r²SCAN gives AgS2 in Cc a nearest-neighbour spacing d(S–S) of 2.04 Å and an Ag–S nearest-neighbor distance of 2.49 Å.